PET-MAD-S 1.6 (machine-learned potential) run on Ag2 Pd1 Sn1 (Pmmn, No. 59) finished: formation energy per atom = -0.15 eV atom⁻¹
MACE-MPA-0 (machine-learned potential) run on Ge2 Pd1 Pt1 (Pmc21, No. 26) finished: formation energy per atom = -0.48 eV atom⁻¹
MACE-MPA-0 (machine-learned potential) run on Na2LiGaAs2 (Cmce) finished: formation energy per atom = -0.56 eV atom⁻¹
PBEsol run on B20 iron monosilicide finished: formation energy per atom = -0.64 eV atom⁻¹; vs lab value: formation enthalpy -80.33 kJ/mol (298 K)
PBE run on ordered Hf0.5Zr0.5O2 (C2/m, No. 12) finished: formation energy per atom = -3.37 eV atom⁻¹
PBE+D3(BJ) run on ordered ZrSe1.5Te0.5 (Cm, No. 8), two-dimensional (2D) nanosheet, 1 layer finished: formation energy per atom = -1.10 eV atom⁻¹
PET-OMAD-S (machine-learned potential) run on Cd3 Na2 S4 (P-43m, No. 215) finished: formation energy per atom = -0.71 eV atom⁻¹
PBE run on chromium phosphorus tetrasulfide, two-dimensional (2D) nanosheet (remark: doubtful: it includes the strain energy of another functional's geometry) finished: formation energy per atom = -0.45 eV atom⁻¹
PET-OMat-S (machine-learned potential) run on C2 Ge3 Si3 Sn2 (Cm, No. 8) finished: formation energy per atom = 0.34 eV atom⁻¹
LDA run on Ir1 Ru1 (P4/mmm, No. 123) (remark: doubtful: it includes the strain energy of another functional's geometry) finished: formation energy per atom = 0.01 eV atom⁻¹
rev-vdW-DF2 run on GeSb2Se2Te2 (R3m) finished: formation energy per atom = -0.19 eV atom⁻¹
SevenNet-l3i5 (machine-learned potential) run on PtNi2 (Immm) finished: formation energy per atom = -0.08 eV atom⁻¹
rev-vdW-DF2 run on Ge4 S1 Se1 Te2 (Pm, No. 6), two-dimensional (2D) nanosheet, 1 layer finished: formation energy per atom = -0.10 eV atom⁻¹
PBE run on Sb3As4P (R3m) (remark: doubtful: it includes the strain energy of another functional's geometry) finished: formation energy per atom = 0.06 eV atom⁻¹
PBEsol run on thortveitite-type indium pyrosilicate (remark: doubtful: it includes the strain energy of another functional's geometry) finished: formation energy per atom = -2.26 eV atom⁻¹
PBEsol run on LiAgCl2 (R-3m) finished: formation energy per atom = -1.13 eV atom⁻¹